DFT results

Compound  Space group  Theory  Remark  Energy of mixing from SnTaO3 and GeTaO3 in the C2 structure [meV/atom]
SnGeTa2O6  No. 5  DFT (PBEsol)  doubtful: the cell and its end members may not have kept one structure  -6.094